First-principles data

Formula	Symmetry	System	Method	Remark	Result
zinc-blende ZnSe	F-43m	Li on Zn's site next to a vacancy of Se, charge -1, atom: Zn with 3 Se at 2.52 to 2.60 Å and 2 Zn at 2.97 to 2.98 Å, 1.9 Å from the defect	DFT-r2SCAN	the vacancy's electrons may be shared out unevenly	net Bader charge on Zn in the ground state 0.52 e; Δq_Bader(Zn) relative to the pristine bulk -0.28 e
pristine wurtzite ZnO(10-10)	-	surface Zn atom (bonded to 4 O; 1.1 Å below the adsorbate-free surface's top heavy atom) beside the adsorbed product of the step AlMe2* → AlMe* + Me* (earlier: AlMe3 monomer dissociates at its bond to Me), coverage 0.75 per nm²	r2SCAN on r2SCAN+rVV10 geometries	the product may have lower forms	net Bader charge of the zinc atom in the ground state 1.23 e; net Bader charge of the core-ionized zinc atom, core-hole charge included 1.81 e